Computed values

Q: What does r²SCAN on r²SCAN+rVV10 geometries give for a surface O atom (bonded to Si, and to Zn of the adsorbate; 0.5 Å below the adsorbate-free surface's top heavy atom; one of 2 alike) beside the adsorbed product of the step O-H* + O-ZnMe* → (O)2Zn* + CH4 (earlier: ZnMe2 binds at O-H and loses Me as CH4) on amorphous SiO2 with 4.1 OH per nm² (coverage 0.69 per nm²) (remark: one small patch, and a learned potential made the glass; the surface is metastable, as it has a lower form; the product may have lower forms)?
A: The atoms-in-molecules (AIM) charge on O in the ground state is -1.45 e, the Bader charge of O with the core hole (hole charge included) is -0.81 e and the range of initial-state O 1s core-level shifts among like atoms (max − min) is 0.06 eV.